Simulation summary

When the band of the C-C stretch of CH bonded to two C and Hf (the higher in wavenumber of 2 such; 2 modes per cell) at the reacting site after the step O-Hf(C5H5)(NMe2)2* → O-HfH(C5H5)(NMe2)* + MeN=CH2 (earlier: HfCp(NMe2)3 binds at O-H and loses NMe2 as HNMe2) on hydroxylated (101) face of α-cristobalite SiO$_{2}$ with 4.9 OH nm⁻² present as single silanols (lateral cell size 1.6 nm²) is calculated with PBEsol (remark: not checked against measurements; the product may have lower forms), the IR intensity per cell from the dynamic dipole normal to the surface is 0.2 km/mol.
When the band of the antisymmetric Si-H stretch of SiH3 bonded to Si (4 modes per cell) at the reacting site after the step Si2H6(g) → SiH3* + SiH3* (at the two atoms of one dimer (bare Si and bare Si)) on otherwise hydrogen-saturated 2×1 silicon (001) surface (lateral cell size 2.4 nm²) is calculated with rev-vdW-DF2 (remark: not checked against measurements; the product may have lower forms), the IR intensity per cell from the dynamic dipole normal to the surface is 10 km/mol.
When the band of the N-H stretch of hydrogen-bonded NH2 bonded to Hf and Si (one mode per cell) at the reacting site after the step N-H* + Hf(OMe)4 → N-Hf(OMe)3* + MeOH on β-Si$_{3}$N$_{4}$(0001) with 6.0 NH$_{2}$/nm² and 6.0 NH/nm² (lateral cell size 1.5 nm²) is calculated with r2SCAN+rVV10 (remark: not checked against measurements; the product may have lower forms), the IR intensity per cell from the dynamic dipole normal to the surface is 29 km/mol.